According to optB88-vdW, a neutral Ba interstitial in BaPd3Ga4 (P4/mmm) (32-atom cell) has a density of states within about 0.4 eV of the Fermi energy of 0.448 states/eV per atom.
At the optB88-vdW level, Pt2Cu4Al9 (R3) shows a density of states within about 0.4 eV of the Fermi energy of 0.232 states/eV per atom.
According to DFT (r2SCAN), a sulfur dopant on a selenium site in Hf₂Se₃ (R-3, No. 148) (16.7% S) has a density of states within about 0.4 eV of the Fermi energy of 0.386 states/eV per atom.
At the MS-B86bl level, the neutral vanadium vacancy in VCr₃ (Cmcm, No. 63) (32-atom cell) shows a density of states within about 0.4 eV of the Fermi energy of 0.733 states/eV per atom.
According to DFT (r2SCAN), a zinc dopant on a ruthenium site in Ca₂Ru₂O₇ (I4₁/amd, No. 141) (1 in 8) has a density of states within about 0.4 eV of the Fermi energy of 0.683 states/eV per atom.
According to DFT (r2SCAN), the neutral silver vacancy (site 1 of 4) in Ag₅Al₃ (P-4m2, No. 115) (32-atom cell) has a density of states within about 0.4 eV of the Fermi energy of 0.252 states/eV per atom.
According to optB88-vdW, a nickel dopant on a chromium site in C11b Cr₂Al (1 in 18) has a density of states within about 0.4 eV of the Fermi energy of 0.733 states/eV per atom.
According to SG4, Ni₂CuTe₂S₄ (Cm, No. 8) has a density of states within about 0.4 eV of the Fermi energy of 0.560 states/eV per atom.
According to hybrid DFT (HSE06), ScRhGe (Pnma) has a density of states within about 0.4 eV of the Fermi energy of 0.250 states/eV per atom.
According to EV93, HfZr2Sc3CoBi2 (Amm2) has a density of states within about 0.4 eV of the Fermi energy of 0.868 states/eV per atom.
According to r²SCAN+rVV10, a neutral native tin interstitial in AuInSn (Cm, No. 8) (36-atom cell) has a density of states within about 0.4 eV of the Fermi energy of 0.325 states/eV per atom.
According to SOGGA11, the neutral cobalt vacancy in TiCrCo₂ (P4/mmm, No. 123) (32-atom cell) has a density of states within about 0.4 eV of the Fermi energy of 0.927 states/eV per atom, a spin polarization ratio near the Fermi energy of 49.92 %, a net μ_spin per cell of 29.09 μ_B and a maximum spin magnetic moment on a single atom of 2.183 μ_B.
At the DFT (PBEsol) level, neutral oxygen at an interstitial site in Rh₃PtGa₂ (P2/m, No. 10) (24-atom cell) shows a density of states within about 0.4 eV of the Fermi energy of 0.681 states/eV per atom.
According to DFT (r2SCAN), a neutral native nitrogen interstitial in ZrTiN (C2/m, No. 12) (36-atom cell) has a density of states within about 0.4 eV of the Fermi energy of 0.563 states/eV per atom.
According to r²SCAN+rVV10, a magnesium dopant on an indium site in LaNi₂In (Pmma, No. 51) (1 in 8) has a density of states within about 0.4 eV of the Fermi energy of 0.645 states/eV per atom.
According to HISS, Ti substituting for Sc (12-fold site) in Sc6RhAs2 (P31m) (1 in 18) has a density of states within about 0.4 eV of the Fermi energy of 0.542 states/eV per atom.
According to DFT (LDA), Ru substituting for Fe in ScFeIn5 (Pmmm) (1 in 4) has a density of states within about 0.4 eV of the Fermi energy of 0.536 states/eV per atom, a spin polarization ratio near the Fermi energy of -8.91 %, a net μ_spin per cell of 1.071 μ_B and a maximum spin magnetic moment on a single atom of 1.946 μ_B.
According to BEEF-vdW, a silver dopant on a cobalt site in L21 Co₂FeAl (12.5% Ag) has a density of states within about 0.4 eV of the Fermi energy of 0.541 states/eV per atom, a net μ_spin per cell of 20.02 μ_B and a maximum spin magnetic moment on a single atom of 2.812 μ_B.
According to OFR2, Mg₃CdB₈ (P6/mmm, No. 191) has a density of states within about 0.4 eV of the Fermi energy of 0.212 states/eV per atom and a mixing enthalpy with respect to P6/mmm MgB₂ and P6/mmm CdB₂ of 11.71 meV per atom.
According to DFT (r2SCAN), NbW₃ (P4₂/mmc, No. 131) has a density of states within about 0.4 eV of the Fermi energy of 0.620 states/eV per atom.
According to DFT (r2SCAN), NbW₃Se₄Te₄ (Pm, No. 6) has a density of states within about 0.4 eV of the Fermi energy of 0.345 states/eV per atom.
At the DFT (PBEsol) level, Mg12Sc (I4/mmm) shows a density of states within about 0.4 eV of the Fermi energy of 0.481 states/eV per atom.
According to r²SCAN+D3(BJ)-ATM, a silver dopant on an indium site in MgLa₃Pt₂AuIn₂ (Amm2, No. 38) (1 in 8) has a density of states within about 0.4 eV of the Fermi energy of 0.605 states/eV per atom.
According to rev-vdW-DF2, Zr6GeSb2 (P31m) has a density of states within about 0.4 eV of the Fermi energy of 0.640 states/eV per atom.